First-principles data

Within r2SCAN+rVV10, PdCoO2(0001) deposited on ThN(111), coincidence cell 2 is found to have a work of separation (WoS) of 6.45 J/m2, a shortest nearest-neighbor distance across the interface of 2.21 Å and a V_CPD of 4.19 eV.
the interface of In0.25Ga0.75As0.1875Sb0.8125 with In0.8125Al0.1875As0.5Sb0.5 on a (001) GaSb substrate was studied in HSE06 with spin–orbit coupling, where its CBO (second layer − the first layer) equals -0.0839 eV, its VBO (first layer − the second layer) equals 0.182 eV, its calculated Eg(first layer) equals 0.335 eV and its calculated Eg(second layer) equals 0.433 eV.
InN(11-20) deposited on InPS4(100) was studied in r2SCAN+rVV10, where its work of separation (WoS) equals 0.565 J/m2, its shortest nearest-neighbor distance across the interface equals 1.71 Å and its dipole potential step across the interface equals -0.915 eV.
Within r2SCAN+rVV10, Pm-3m BaSnO3(100) on Fm-3m LaP(100) is found to have a work of separation (WoS) of 2.92 J/m2, a shortest nearest-neighbor distance across the interface of 2.48 Å and a dipole potential step across the interface of 0.139 eV.
Within r2SCAN+rVV10, ZnTe(110) deposited on PbTe(100) is found to have a work of separation (WoS) of 0.251 J/m2, a shortest nearest-neighbor distance across the interface of 2.73 Å and a dipole potential step across the interface of 0.399 eV.
ML MoTe2/NiSi2(110) was studied in r2SCAN+rVV10, where its unrelaxed work of separation W_sep equals 0.397 J/m2, its monolayer–substrate separation equals 3.41 Å, its WF of the contact equals 4.84 eV and its change in vacuum level upon adsorption of the 2D material equals -0.332 eV.
Cd3InNS3 in Pmn21, no. 31 was studied in r2SCAN+rVV10, where its modulus of rigidity equals 20 GPa and its Young's modulus equals 56 GPa.
Within r2SCAN+rVV10 with HSE06 band edges, ZnF2(100) grown on ZrS3(001) is found to have a VBO (film − the substrate) of -3.37 eV and a CBO (film − the substrate) of 0.816 eV.
Hf2AlN in R-3m, no. 166 was studied in r²SCAN, where its mass per unit volume equals 10.53 g/cc, its decomposition energy (negative if stable) equals 104 meV per atom, its cohesion energy equals 6.38 eV per atom and its electronic density of states at the Fermi level N(EF) equals 0.33 per eV per atom.
Within r²SCAN, ZnGa2SnP4 in P-42m is found to have a calculated Eg of 1.11 eV.
Rh(100) deposited on MnGa(001), coincidence cell 2 was studied in r2SCAN+rVV10, where its work of separation (WoS) equals 5.82 J/m2 and its shortest nearest-neighbor distance across the interface equals 2.64 Å.
Co2FeSi(111) on top of CdF2(111) was studied in r2SCAN+rVV10 with HSE06 band edges (remark: this method failed a lab check: a barrier's change between two metals on one substrate), where its electron barrier height equals 0.145 eV and its hole barrier height equals 5.08 eV.
Na(110) on top of AlN(11-20) was studied in r2SCAN+rVV10 with HSE06 band edges (remark: this method failed a lab check: a barrier's change between two metals on one substrate), where its electron barrier height equals 2.26 eV and its hole barrier height equals 3.38 eV.
Within r2SCAN+rVV10 with HSE06 band edges, cubic CdSe(110) grown on CdZnTe2(112) [zincblende (110)] is found to have a VBO (film − the substrate) of -0.820 eV and a CBO (film − the substrate) of -0.959 eV.
ZnTe(110) deposited on LaYO3(001) was studied in r2SCAN+rVV10, where its work of separation (WoS) equals 1.24 J/m2 and its shortest nearest-neighbor distance across the interface equals 1.94 Å.
Within r²SCAN, Ta3Co in P4/mmm, no. 123 is found to have a maximum local magnetic moment of 1.58 Bohr magnetons, a saturation magnetization of 0.21 T, an abs(P(EF)) of 34 % and an energy change from FM to the most stable non-FM ordering of 15 meV per magnetic atom.
Within r2SCAN+rVV10 with HSE06 band edges, monolayer WS2 on Al(100) (remark: this method failed a lab check: a barrier's change between two contacts, against spectra) is found to have an electron barrier height of 0.643 eV and a hole barrier height of 1.42 eV.
Fm-3m PbS(111) on P63mc CdS(0001)A was studied in r2SCAN+rVV10, where its work of separation (WoS) equals 0.627 J/m2, its shortest nearest-neighbor distance across the interface equals 2.57 Å and its dipole potential step across the interface equals -0.460 eV.
Co2Si(101) on top of cubic CuI(111)A, coincidence cell 2 was studied in r2SCAN+rVV10 with HSE06 band edges (remark: this method failed a lab check: a barrier's change between two metals on one substrate), where its electron barrier height equals 1.44 eV and its hole barrier height equals 1.11 eV.
Within r2SCAN with hybrid band edges, 4H-SiC covered by amorphous Si2Ta2O9 (remark: a learned potential made the glass) is found to have a valence-edge offset (hole barrier) of 2.58 eV.
Within r2SCAN+rVV10 with HSE06 band edges, the interface between Ni(001) and MgAl2O4(001) is found to have an electron barrier height of 3.31 eV.
Within r2SCAN+rVV10, cubic CdS(100) deposited on cubic CuI(100), coincidence cell 2 is found to have a work of separation (WoS) of 1.42 J/m2, a shortest nearest-neighbor distance across the interface of 2.22 Å and a dipole potential step across the interface of 0.191 eV.
Within r2SCAN+rVV10, HfS2(0001) deposited on V2O5(001) is found to have a work of separation (WoS) of 0.200 J/m2, a shortest nearest-neighbor distance across the interface of 3.12 Å and a dipole potential step across the interface of -0.739 eV.
Within r2SCAN+rVV10 with HSE06 band edges, KF(100) grown on cubic LaAlO3(100) is found to have a VBO (film − the substrate) of -3.78 eV and a CBO (film − the substrate) of -0.253 eV.